r2SCAN predicts that amorphous CaGeO3 on 4H-SiC (remark: a learned potential made the glass) has an insulator density of 3.575 g/cm³ and an insulator's optical permittivity of 2.900.
r2SCAN+rVV10 with HSE06 band edges predicts that Hf3Te2(001) on top of InSb(110) (remark: this method failed a lab check: a barrier's change between two metals on one substrate) has an electron barrier of -0.22 eV and a hole barrier of 0.31 eV.